Computed values

ordered Ge₀.₅Si₀.₅O₂ in I4₁md, #109 by PBE (remark: doubtful: it includes the strain energy of another functional's geometry) -> ΔHf -2.07 eV/atom
As₂S₃ (arsenic(III) sulfide) in P1̄, #2, two-dimensional crystal, 2 layers by LDA -> calculated smallest direct gap 1.873 eV [experimental value: bulk As2S3 (phase not stated): smallest direct gap = 2.9 eV (single crystal, optical absorption and reflectivity)]
Cu₂O (copper(I) oxide) in Pn3̄m, #224, (111) surface plane, 9.8 Å film by PBEsol -> surface energy per unit area 0.91 J/m2
NbY₂LaO₇ in Cmcm, #63 by PBE (remark: doubtful: it includes the strain energy of another functional's geometry) -> ΔHf -3.35 eV/atom